Computed values

the gas-phase oxidative addition Rh(hfac)(CO)2 + CH4 → RhH(hfac)(CH3)(CO)2, hfac: hexafluoroacetylacetonate by transition-state theory with Eckart tunneling on r²SCAN-D4//ωB97X-D3(BJ) (remark: the same calculation in ωB97M-V missed its lab check on rates; may be far slower at low pressure) -> log₁₀ of the second-order rate constant (cm³ molecule⁻¹ s⁻¹) in the infinite-pressure limit at 100 °C -32.8, log₁₀ of the second-order rate constant (cm³ molecule⁻¹ s⁻¹) in the infinite-pressure limit at 200 °C -28.4, log₁₀ of the second-order rate constant (cm³ molecule⁻¹ s⁻¹) in the infinite-pressure limit at 300 °C -25.6, log₁₀ of the second-order rate constant (cm³ molecule⁻¹ s⁻¹) in the infinite-pressure limit at 400 °C -23.5
the gas-phase ligand exchange SiCl2(CH2CH3)2 + Zn(C2H5)2 → SiCl(CH2CH3)3 + Zn(C2H5)Cl by transition-state theory with Eckart tunneling on PW6B95-D3(BJ)//ωB97X-D3(BJ) (remark: not checked against measurements) -> log₁₀ of the second-order rate constant (cm³ molecule⁻¹ s⁻¹) in the infinite-pressure limit at 100 °C -31.0, log₁₀ of the second-order rate constant (cm³ molecule⁻¹ s⁻¹) in the infinite-pressure limit at 200 °C -27.9, log₁₀ of the second-order rate constant (cm³ molecule⁻¹ s⁻¹) in the infinite-pressure limit at 300 °C -25.8, log₁₀ of the second-order rate constant (cm³ molecule⁻¹ s⁻¹) in the infinite-pressure limit at 400 °C -24.3